Simulation summary

crystal	system	theory	remark	result
gaseous NbCl4(NCO)⁻	doublet, anion of: tetrachloro(isocyanato)niobium	ωB97X-D3(BJ)	-	highest Cl Hirshfeld spin population 0.06; Hirshfeld spin population on the isocyanato ligand 0.00
rearranged form of amorphous SiO2 with F	one impact of a neutral 25 eV Cl atom, incident along the normal, on a line that passes 0.56 Å from F 1.4 Å below the top and 0.92 Å from Si 2.3 Å below the top, slab at 0 K, at the moment of the greatest force on the projectile	r2SCAN molecular dynamics	the slab is thin for this impact; one trajectory, not a mean; a learned potential made the glass	instantaneous penetration depth of the projectile from the topmost host atom (negative above it) 0.34 angstrom
clean Si(001)-2x1 with its in-plane lattice constant changed by +3.0%	reaction Ge2H6(g) → GeH3* + GeH3* (dissociative adsorption; the two halves go to facing atoms of two dimer rows) at whichever two nearby dimer atoms give the lowest path (bare Si and bare Si), 2.51 nm² cell	transition-state theory on HSE06-D3(BJ)//r2SCAN+rVV10	r2SCAN+rVV10 missed its lab check on barriers; the path was followed in a higher electronic state	common logarithm of the rate constant in s⁻¹ for the adsorbed reactant to cross the barrier at 800 °C 9.9; common logarithm of the rate constant in s⁻¹ for the adsorbed reactant to cross the barrier at 1000 °C 10.3
isolated slab of 14 cation layers cleaved from bulk α-Ga2O3 (corundum, R-3c) along the (01-12) plane	indexed on a 5.0 × 5.0 × 13.4 Å cell, bare	r2SCAN+rVV10	this method missed its lab check	interlayer relaxation between cation layers 1 and 2 relative to the bulk (numbered from the surface, averaged over both faces) -10.0 %; interlayer relaxation between cation layers 2 and 3 relative to the bulk (numbered from the surface, averaged over both faces) 3.1 %; interlayer relaxation between cation layers 3 and 4 relative to the bulk (numbered from the surface, averaged over both faces) -1.1 %; interlayer relaxation between cation layers 4 and 5 relative to the bulk (numbered from the surface, averaged over both faces) 0.0 %; interlayer relaxation between cation layers 5 and 6 relative to the bulk (numbered from the surface, averaged over both faces) -0.1 %; interlayer relaxation between cation layers 6 and 7 relative to the bulk (numbered from the surface, averaged over both faces) 0.0 %
clean amorphous InGaZnO4 surface	etch step *GaF2 + HF(g) → *GaF2-F + H (on 1 O) (HF splitting its H-F bond; once the site has reacted with 2 HF), 1.16 nm² cell	ωB97M-V//r2SCAN+rVV10	not checked against measurements; one patch of a glass that a learned potential made	adsorption energy of the reactant in the initial state, negative when bound -0.49 eV
breakdown of CCHCH(O)CC already adsorbed on ruthenium (10-15) into CCCHO* and CHC*	-	r2SCAN+rVV10//rev-vdW-DF2	the same calculation in rev-vdW-DF2 missed its lab check	reaction barrier measured from the adsorbed reactant 1.07 eV
Ta in place of one Ir atom in the top plane of the stepped Ir(211) surface	-	BEEF-vdW on rescaled rev-vdW-DF2 geometries	the same calculation in rev-vdW-DF2 missed its lab check on pure metals	Ta-for-Ir substitution energy vs. solid tantalum and iridium -1.52 eV; segregation energy E_seg with respect to the same type of site at a depth of 4.6 Å (negative if this site is favoured) 0.47 eV
zinc-blende CSi	Sr incorporated on the C sublattice, charge +4	r2SCAN	rough, as an atom is too loosely held to be harmonic	k_stretch(Sr–Si) for the 4 nearest Si atoms 7.6 eV/Å²
a free-standing (100) film of 4 cation layers cut from polar orthorhombic (Pca21) Hf0.5Zr0.5O2	polar axis c, Hf and Zr in alternate planes, in-plane lattice relaxed, with areas as cut, bare, faces named by its polarization as cut	LDA on r2SCAN+rVV10 geometries	not checked against measurements	total energy of the corresponding bulk phase relative to the bulk m-phase (P21/c) 43.3 meV per cation
dissociation step CHNH(ad) → CH(ad) + NH(ad) on β-Mo2N(001) with mixed Mo/N termination	-	harmonic transition-state theory on rev-vdW-DF2	this method missed its lab check on barriers	log10 kf(200 °C) in s⁻¹ -4.1; log10 kf(300 °C) in s⁻¹ -1.0; log10 kf(400 °C) in s⁻¹ 1.2; 300 °C reverse rate constant per site at unit coverages, log10(k/s⁻¹) -9.5
a single Cu adatom on Co(0001) with Pb in a quarter of its top layer	-	RPBE	the added element's arrangement is assumed	adatom–Co bond length (shortest) at the most stable site 2.48 angstrom; Δz from the clean surface's topmost atom, at the most stable binding site 0.73 angstrom; Bader charge at the preferred adsorption site -0.06 e; absolute value of the Hirshfeld-projected spin moment on the adatom, most stable site 0.03 μB
amorphous In-Zn-O with In:Zn = 1:2	O atom (bonded to 1 In and 2 Zn; to 1 In and 3 Zn without the defect; 3.76 Å from the defect) at interstitial H (charge -1; as H on metal; nearest metals Zn at 1.6 Å, Zn at 1.8 Å, Zn at 2.3 Å, Zn at 3.1 Å and In at 3.3 Å)	LAK on r2SCAN geometries	such values missed their lab check; a learned potential made the glass; usually not the lowest form at this charge; includes a lasting rearrangement of the glass	C_Q (e²qQ/h) of ¹⁷O 5.15 MHz
ferroelectric orthorhombic HfO2	Hf vacancy, charge -3, spin 1/2, about C1 symmetry, nucleus: Hf with 7 O at 2.02 to 2.24 Å, 2.11 Å from the atom with the most spin	PBEsol on HSE06 geometries	this charge is never the stable one; the electron may be partly the host's own	local spin population from Voronoi analysis -0.009 electrons
gas-phase dissociative electron attachment e⁻ + PHMe → PH⁻ + CH3	-	r2SCAN-D4//ωB97X-D3(BJ)	not checked against measurements	0 K thermochemical threshold energy 1.74 eV
dissociation of adsorbed (CH3)3CNH2 into adsorbed CH3C(CH2)(CH3)NH2 and H on Cu(111)	-	optB88-vdW//rev-vdW-DF2	the same calculation in rev-vdW-DF2 missed its lab check	reaction barrier measured from the adsorbed reactant 1.58 eV; ETS − E(gas-phase reactant) 0.59 eV
transfer of one H atom from adsorbed C6H6 to the Mo(110) surface to leave adsorbed cyclo[CCHCHCHCHCH]	-	harmonic transition-state theory on RPBE//rev-vdW-DF2	-	log10 kf(200 °C) in s⁻¹ 5.0; log10 kf(300 °C) in s⁻¹ 6.5; log10 kf(400 °C) in s⁻¹ 7.5; 300 °C reverse rate constant per site at unit coverages, log10(k/s⁻¹) 7.9; base-10 logarithm of the reactive sticking coefficient at 300 °C -1.7